Computed values

Q: What does rev-vdW-DF2 give for PF$_3$-covered Mo(110) (periodic surface cell of 1.12 square nanometres)?
A: The WF at 3.6 per nm² is 5.43 eV, the Bader net charge per adsorbed species (mean) at 3.6/nm² is -0.39 e, the WF at 4.5 per nm² is 5.62 eV, the Bader net charge per adsorbed species (mean) at 4.5/nm² is -0.37 e, the WF at 5.3 per nm² is 5.68 eV and the Bader net charge per adsorbed species (mean) at 5.3/nm² is -0.32 e.

Q: What does r²SCAN+rVV10 give for a full inhibitor layer of butylphosphonic acid (bound by BuPO3H2 → PC4H10O3* + ½ H2) on bare Ru(0001) surface (supercell area 1.57 nm², surface density 5.7 molecules per nm²) (remark: some protons have moved)?
A: The work function Φ is 2.76 eV.